First-principles data

| formula | case | method | remark | result |
|---|---|---|---|---|
| formation of neutral [Ba(C₂H₃O₂)(OH)(H₂O)₄] from [Ba(C₂H₃O₂)(H₂O)₈]⁺ in aqueous solution with release of H⁺ and 3 H₂O | ligand, in any protonation state: acetate | LC-ωPBE-D3(BJ)/SMD//B3LYP-D4 with no outer waters and a literature proton hydration energy | the same calculation in ωB97M-V/SMD missed its lab check; the method's mean absolute error on like measurements is 4.1 log units | −log K_a at 25 °C 17.2 |
| dissociation of [Y(NH₂OH)(H₂O)₇]³⁺ in water into [Y(NH₂O)(H₂O)₆]²⁺, H₂O and H⁺ | ligand, in any protonation state: hydroxylamine | ωB97M-V/SMD//B3LYP-D4 with 12 explicit outer waters | this method missed its lab check; the method's mean absolute error on like measurements is 1.6 log units | −log K_a at 25 °C 8.0; standard Gibbs free energy change for the reaction at 25 °C 45.7 kJ/mol |
| dissociation of [Sc(C₄H₅O₆)(H₂O)₆]²⁺ into [Sc(C₄H₄O₆)(H₂O)₄]⁺, H⁺ and 2 H₂O in water | ligand, in any protonation state: L-tartrate | r2SCAN-D4/SMD//B3LYP-D4 with no outer waters and a literature proton hydration energy | the same calculation in ωB97M-V/SMD missed its lab check; the method's mean absolute error on like measurements is 4.0 log units | −log K_a at 25 °C -5.4 |
| reaction [Ca(C₃H₃O₄)(H₂O)₆]⁺ + H₂O = [Ca(C₃H₂O₄)(H₂O)₇] + H⁺ in water | ligand, in any protonation state: malonate | ωB97M-V/SMD//B3LYP-D4 with no outer waters and a literature proton hydration energy | this method missed its lab check; the method's mean absolute error on like measurements is 4.1 log units | −log K_a at 25 °C 6.1; standard Gibbs free energy change for the reaction at 25 °C 34.8 kJ/mol |
| acid dissociation [Au(C₂H₃O₂)(H₂O)] ⇌ [Au(C₂H₃O₂)(OH)]⁻ + H⁺ in water | ligand, in any protonation state: acetate | ωB97M-V/C-PCM//B3LYP-D4 with no outer waters and a literature proton hydration energy | the same calculation in ωB97M-V/SMD missed its lab check | −log K_a at 25 °C 3.9 |
| acid dissociation [WO(C₆H₄O₂)(C₆H₅O₂)(OH)] ⇌ [WO(C₆H₄O₂)₂(OH)]⁻ + H⁺ in water | ligand, in any protonation state: catecholate | LC-ωPBE-D3(BJ)/SMD//B3LYP-D4 with no outer waters and a literature proton hydration energy | the same calculation in ωB97M-V/SMD missed its lab check; the method's mean absolute error on like measurements is 4.1 log units | −log K_a at 25 °C 1.2 |
| loss of H⁺ and H₂O from the neutral complex [Zr(C₆H₅O₇)(OH)(H₂O)₄] to form [Zr(C₆H₅O₇)(OH)₂(H₂O)₂]⁻ in water | ligand, in any protonation state: citrate | ωB97M-V/SMD//B3LYP-D4 with no outer waters and a literature proton hydration energy | this method missed its lab check; the method's mean absolute error on like measurements is 4.1 log units | −log K_a at 25 °C 1.3; standard Gibbs free energy change for the reaction at 25 °C 7.4 kJ/mol |